First-principles data

LiCeMg [P63/mmc, no. 194] was studied in GGA-PBE, where its V/N equals 24.7 Å³ per atom.